DFT results

bare W(110) versus amorphous Si3N4 with 4.3 NH2 and 4.3 NH per nm², initial uptake of tetrakis(ethylmethylamido)hafnium after the inhibitor bis(dimethylamino)dimethylsilane (100 Pa; a full layer wherever it stays), precursor at 10 Pa by transition-state theory on rev-vdW-DF2//r2SCAN+rVV10 (no better than guessing on published processes) (remark: this method missed its lab check on sticking probabilities; first steps on ideal surfaces, not a film's selectivity; one patch of a glass that a learned potential made; the slab has a lower form; this approach missed its lab check on selectivity; uptake on W(110) may be too high) → log10(R_W(110)/R_Si<sub>3</sub>N<sub>4</sub>) for uptake at 150 °C -19.6, log10(R_W(110)/R_Si<sub>3</sub>N<sub>4</sub>) for uptake at 250 °C -16.3, log10(R_W(110)/R_Si<sub>3</sub>N<sub>4</sub>) for uptake at 350 °C -14.0